First-principles data

Calculations on outward P diffusion at Ir(111) (1.7 P atoms/nm² coverage, out of the favoured site 2.15 to 4.3 Å below the surface into the favoured surface site) with rev-vdW-DF2 (remark: not checked against measurements; a host atom moved far off its site; a lower minimum on the inner side makes the barrier from there higher; the saddle leads to a state with a displaced host atom; not the effective barrier, as the route passes a lower minimum that would trap the atom) yield a saddle-point energy relative to the initial site, ZPE not included of 0.68 eV.
With r²SCAN+rVV10 on rescaled rev-vdW-DF2 geometries, we obtain for outward diffusion of O at the Mo/Si-terminated tetragonal MoSi2(110) surface (5.6 O/nm² adlayer (3 per cell), initial state: weakest-bound atom at its most stable site up to 2.15 Å deep, final state: at its most stable surface site, others adsorbed throughout) (remark: not checked against measurements; metastable, as a structure with another adatom moved lies lower; a lower minimum on the inner side makes the barrier from there higher; the saddle leads to a state with another adatom moved; not the effective barrier, as the route passes a lower minimum that would trap the atom) a saddle-point energy relative to the initial site, ZPE not included of 0.29 eV.